Calculated properties

Compound & Case & Functional & Remark & Result \\
\hline
CH3CCH2 adsorbed on Al/Cu-terminated η2-CuAl(001) (axes b < c < a) & - & r2SCAN+rVV10//rev-vdW-DF2 & the same calculation in rev-vdW-DF2 missed its lab check & formation energy referenced to gas-phase CH$_{4}$ and H$_{2}$ 2.83 eV \\
Ga vacancy near the interface between HfO$_{2}$ and GaAs(110) & 7.1 Å into the GaAs from interface 2, the lower (110) face of GaAs against HfO2, at a site bonded to 4 As, Fermi level at the VBM of GaAs, against α-Ga & DFT-r2SCAN & one site in one model; the defect moves or rebonds away from this site; not checked against measurements & ΔE$_{f}$, charge state +3 3.88 eV; ΔE$_{f}$, charge state +2 3.95 eV; ΔE$_{f}$, charge state +1 3.55 eV; ΔE$_{f}$, charge state 0 3.82 eV \\
a C vacancy near the interface of SiO2 on 4H-SiC(11-20) & 0.7 Å into the 4H-SiC from interface 1, at a site bonded to 4 Si, Fermi level at the VBM of 4H-SiC, against graphite & DFT-HSE06 & one site in one model; includes a wider rearrangement of the stack; not checked against measurements & ΔE$_{f}$, charge state +1 1.04 eV; ΔE$_{f}$, charge state -1 5.32 eV; ΔE$_{f}$, charge state -2 8.28 eV \\
Ni(Me-amd) adsorbed on Si-terminated NiSi2(111) precovered with 5.2 Cl per nm² & 1.15 nm² cell, Me-amd: N,N'-dimethylacetamidinate & optB88-vdW//rev-vdW-DF2 & the same calculation in rev-vdW-DF2 missed its lab check on clean surfaces & ΔE$_{f}$ [Ni(s), CH$_{4}$(g), NH$_{3}$(g), H$_{2}$(g) reference] 2.01 eV; adsorption energy relative to that on the clean surface (positive = destabilized) -0.24 eV \\
missing O atom near the interface of amorphous La$_{2}$O$_{3}$ with amorphous HfO$_{2}$ & 4.9 Å into the amorphous La$_{2}$O$_{3}$ from interface 1, site bonded to 4 La, E$_{F}$ at the VBM of amorphous La$_{2}$O$_{3}$, vs. O$_{2}$ molecules & DFT-r2SCAN & one site in one model; a lower electronic state wasn't relaxed; not checked against measurements & ΔE$_{f}$, charge state 0 6.00 eV \\
CH$_{3}$O on Me-amd-precovered Ir(111) (2.5 Me-amd/nm²) & 1.61 nm² cell, Me-amd: N,N'-dimethylacetamidinate & r2SCAN+rVV10//rev-vdW-DF2 & the same calculation in rev-vdW-DF2 missed its lab check on clean surfaces & E$_{form}$ (ref. CH$_{4}$(g), H$_{2}$O(g), H$_{2}$(g)) 1.10 eV \\
interstitial H near the interface of Al2O3 on cation-terminated In0.5Ga0.5As(001) & 4.3 Å into the In0.5Ga0.5As from interface 1, the upper cation-terminated (001) face of In0.5Ga0.5As against Al2O3, bonded to 1 As at charge +1, bonded to 1 Ga at charge -1, Fermi level at the VBM of In0.5Ga0.5As, against H2 molecules & DFT-HSE06 & one site in one model; not checked against measurements & ΔE$_{f}$, charge state 0 1.73 eV; ΔE$_{f}$, charge state -1 2.09 eV \\
Cu(CH3C(CH2)CH3) adsorbed on Al/Cu-terminated θ-CuAl2(101) & - & r2SCAN+rVV10//rev-vdW-DF2 & the same calculation in rev-vdW-DF2 missed its lab check & energy of formation from Cu(s), CH$_{4}$(g) and H$_{2}$(g) 2.91 eV \\
Zn on Hf's site near the interface of amorphous HfO2 on amorphous InGaZn4O7 & 1.9 Å into the amorphous HfO2 from interface 2, at a site bonded to 8 O, Fermi level at the VBM of amorphous InGaZn4O7, against hcp Zn and hcp Hf & DFT-r2SCAN & one site in one model; not converged with the cell's size; not checked against measurements & ΔE$_{f}$, charge state 0 8.72 eV \\
Zr(MeCp)2 adsorbed on Al-terminated D023-ZrAl3(110) & - & optB88-vdW//rev-vdW-DF2 & the same calculation in rev-vdW-DF2 missed its lab check & energy of formation from Zr(s), CH$_{4}$(g) and H$_{2}$(g) 9.50 eV \\
Hf_Ga point defect close to the interface of amorphous HfO$_{2}$ on amorphous InGaZnO$_{4}$ & 1.1 Å into the amorphous InGaZnO4 from interface 1, at a site bonded to 5 O, Fermi level at the VBM of amorphous InGaZnO4, against hcp Hf and α-Ga & HISS & one site in one model; a hybrid's energy for a metal is a doubtful reference; not checked against measurements & ΔE$_{f}$, charge state +1 -8.02 eV \\
interstitial H near the interface of SiO2 on Si(111) & 0.8 Å into the amorphous SiO2 from interface 2, bonded to 1 O at charge +1, bonded to 1 Si at charge -1, Fermi level at the VBM of Si, against H2 molecules & HISS & one site in one model; not checked against measurements & ΔE$_{f}$, charge state +1 0.50 eV; ΔE$_{f}$, charge state -1 2.40 eV \\
one F atom replacing one O atom in amorphous In-Ga oxide (In:Ga atomic ratio 2:1) & O site originally coordinated by two Ga (1.87, 1.89 Å) and two In (2.41, 2.47 Å), Fermi level at the CBM, relative to ½F$_{2}$ and ½O$_{2}$ & DD-PBE0 & a learned potential made the glass; not checked against measurements; one site in one model; includes a lasting rearrangement of the glass & ΔE$_{f}$ (charge +1) -0.11 eV \\
Hf(CpH)(NH2)Cl adsorbed on Hf/N-terminated HfN(100) & - & r2SCAN+rVV10//rev-vdW-DF2 & the same calculation in rev-vdW-DF2 missed its lab check & ΔE$_{form}$, energy zero set by solid Hf and CH$_{4}$, HCl, NH$_{3}$ and H$_{2}$ gases 0.42 eV \\
RuHCl$_{3}$ adsorbed on RuAl(110) exposing both Al and Ru atoms & - & optB88-vdW//rev-vdW-DF2 & the same calculation in rev-vdW-DF2 missed its lab check & energy of formation from Ru(s), HCl(g) and H$_{2}$(g) -3.22 eV \\
Al(dmap)Cl adsorbed on Al-terminated NiAl(100) & dmap: 1-dimethylamino-2-propoxide & r2SCAN+rVV10//rev-vdW-DF2 & the same calculation in rev-vdW-DF2 missed its lab check & formation energy relative to Al(s), CH$_{4}$(g), H$_{2}$O(g), NH$_{3}$(g), HCl(g) and H$_{2}$(g) 0.06 eV \\